Calculated properties

Formula & Space group & System & Method & Result \\
\hline
Ga$_{3}$SbPAs & Pm, monoclinic & 2/2 superlattice & PBEsol & calculated density 5.139 g cm⁻³; nearest-neighbor distance averaged over all atoms 2.424 Å; unit-cell edge length a 8.132 Å; unit-cell parameter b 4.065 Å; lattice parameter c 17.08 Å; lattice angle β of the conventional cell 90.06 deg \\
WSe$_{2}$ & - & 2D slab, bilayer, 180° twist, Se on top of W & PW91 & ionization potential (IP) 5.03 eV \\
ZrNbCN & P4mm, tetragonal & 4/4 superlattice & MACE-MPA-0 (machine-learned potential) & formation energy from the elements -1.04 eV/atom \\
Fe$_{2}$Co$_{3}$Pt$_{3}$ & P$\bar{4}$m2, tetragonal & - & r2SCAN & net magnetic moment μ 1.62 Bohr magnetons per atom \\
Bi2SSe2 & - & sheet, two layers, parallel, Se over Se & PBE+D3(BJ) & unit-cell edge length a 4.068 Å; nearest-neighbor distance averaged over all atoms 2.873 Å; thickness d from the bottommost to the topmost atom 17.24 Å; spacing d between monolayer centers in the bilayer 10.38 Å \\
Fe$_{2}$CoNiB$_{4}$ & Pmm2, orthorhombic & 1/1 superlattice & PBEsol & calculated density 7.361 g cm⁻³; nearest-neighbor distance averaged over all atoms 1.956 Å; unit-cell edge length a 2.830 Å; unit-cell parameter b 3.003 Å; lattice parameter c 7.233 Å; average distance from Co to its 7 nearest neighbors 2.091 Å \\
SnBiSbTe$_{4}$ & - & 2D slab & rev-vdW-DF2 & E$_{vac}$ − E$_{CBM}$ 4.48 eV \\
TiNbTa$_{2}$Si$_{8}$ & C222, orthorhombic & 1/1 superlattice & PET-OMAD-S (machine-learned potential) & mean atomic volume 14.2 Å³ per atom \\
BiSbTe3 & - & sheet, two layers, parallel, Te over Te & PBE+D3(BJ) & unit-cell edge length a 4.287 Å; nearest-neighbor distance averaged over all atoms 3.051 Å; thickness d from the bottommost to the topmost atom 18.73 Å; spacing d between monolayer centers in the bilayer 11.23 Å \\
CoCl$_{2}$ & - & 2D slab & LDA+U & largest on-site spin moment 2.642 μB \\
Y$_{2}$MnNiCo$_{2}$ & Pmma, orthorhombic & 1/1 superlattice & MACE-MPA-0 (machine-learned potential) & mean atomic volume 15.8 Å³ per atom \\
ordered CoCuAl$_{0.5}$In$_{0.5}$ & P3m1, trigonal & 2/2 superlattice & PBE & calculated density 7.641 g cm⁻³; nearest-neighbor distance averaged over all atoms 2.547 Å; unit-cell edge length a 2.793 Å; lattice parameter c 24.87 Å; average distance from Al to its 12 nearest neighbors 2.668 Å; average distance from In to its 12 nearest neighbors 2.798 Å \\
BiSbSTe2 & - & sheet, two layers, turned 180°, Te over Te & r2SCAN+D3(BJ) & interlayer binding energy of the bilayer 0.313 J/m^2 \\
ordered Hf$_{0.5}$Zr$_{0.5}$MoN$_{2}$ & P$\bar{6}$m2, hexagonal & 2/2 superlattice & PBE & calculated band gap E$_{g}$ 0.00 eV \\
MoTe2 & - & sheet, two layers, parallel, Te over Te & LDA & E$_{vac}$ − E$_{CBM}$ 3.97 eV \\
Pb$_{3}$CdSe$_{2}$S$_{2}$ & R3m, rhombohedral & 2/2 superlattice & LDA (VWN) & hole conductivity effective mass (directional harmonic mean) 0.246 m_e \\